First-principles data

monoclinic NaCo5S8 (C2/m); HSE06; calculated Eg: 1.13 eV